a mean-field microkinetic model on optB88-vdW//rev-vdW-DF2 (worse than guessing on published processes) predicts that plasma-free ALD of HfSi on the Si-terminated (210) face of HfSi (axes ordered b < c < a) with sequential Hf(N(CH3)2)4, Si2Cl6 and H2 pulses (doses: 10 Pa for 2 s then 100 Pa for 10 s then 100 Pa for 10 s, with 5 s purges) (remark: this model missed its lab check; growth from the precursor alone may be false; the model has no sink for the precursor's carbon, so any that stays limits growth; saturation is unsure, as dense layers rebuild the surface; no growth of HfSi, with solid C favoured; that may be false, as this functional puts deposition too far uphill) has a net Hf growth per cycle (100 °C) of 0.00 atoms/nm² and a net Si growth per cycle (100 °C) of -0.0085 atoms/nm².

a mean-field microkinetic model on rev-vdW-DF2 (worse than guessing on published processes) gives thermal ALD of HfN on Hf/N-terminated HfN(100) from HfCpCl3, then N2H4 (doses: 10 Pa for 2 s then 100 Pa for 10 s, with 5 s purges) (remark: this model missed its lab check; the model lacks some of a nitride's states, so a lack of growth may be false; growth from the precursor alone may be false; the model has no sink for the precursor's carbon, so any that stays limits growth; saturation is unsure, as dense layers rebuild the surface; no growth of HfN; that may be false, as this functional puts deposition too far uphill) a net Hf growth per cycle (100 °C) of 0.00 atoms/nm², a net N growth per cycle (100 °C) of 0.00 atoms/nm², a net Hf growth per cycle (200 °C) of 0.00 atoms/nm², a net N growth per cycle (200 °C) of 0.00 atoms/nm², a net Hf growth per cycle (300 °C) of 0.00 atoms/nm² and a net N growth per cycle (300 °C) of 0.00 atoms/nm².